First-principles data

Compound & Space group & Case & lab value & Method & B$_{0}$ [GPa] \\
\hline
Cd$_{2}$Hg$_{2}$Se$_{3}$Te & P3m1, no. 156 & - & - & LDA & 53 \\
TiIr$_{2}$Al & I4/mmm, no. 139 & - & - & LDA & 270 \\
Tl$_{2}$SnZn$_{2}$Te$_{4}$ & C2/m, no. 12 & - & - & PET-MAD-S 1.6 (machine-learned potential) & 22 \\
Hf$_{2}$BC & Amm2, no. 38 & - & - & HSE06 & 217 \\
zinc-blende HgTe & - & at 4 GPa & HgTe (zincblende, F-43m) at ambient pressure: bulk modulus 42.3 GPa & PBEsol & 62 \\
Cu$_{2}$CoBr$_{4}$ & I-42m, no. 121 & - & - & PBEsol & 25 \\
YCoBN & P4/nmm & - & - & HSE06 & 212 \\
InGa$_{4}$As$_{5}$ & R3m, no. 160 & - & - & PET-MAD-S 1.6+D3(BJ) (machine-learned potential) & 63 \\